crystal  system  functional  dipole moment [D]
gaseous ZrC16H38N2O4, the monomer of Zr2(C7H17N2O)2(OiPr)6 (C7H17N2O has SMILES CN(C)CC([O-])CN(C)C)  from the solid, SG C2/c, 4 formula units in the primitive cell, crystallographic disorder modelled as ordered  rev-vdW-DF2  2.71
gaseous Mo(GeH3O)(OH)Cl2  -  ωB97X-D3(BJ)  2.76